Calculated properties

When MnP-type vanadium(II) sulfide is calculated with PBEsol+DMFT, the largest lasting magnetic moment of any d shell in the paramagnetic regime is 0.454 Bohr magnetons, the highest instantaneous on-site magnetic moment of the d electrons is 1.906 Bohr magnetons and the m*/m$_{band}$ is 1.546.
We ran HISS on CrB (Cmcm) and found that its calculated energy gap is 0.00 eV. In the lab, CrB (Cmcm) shows a band gap of 0 eV (orthorhombic, Bf type, metallic, no gap).
We ran TM on a (101)-oriented film of AlHf$_5$Pb$_2$ (~7 Å thick, outermost Pb replaced by Ge) and found that its calculated energy gap is 0.00 eV.
We ran LDA+SOC on a (11-20)-oriented BaGa surface (#194) (16.8 Å thin film) and found that its vacuum work function is 2.87 eV.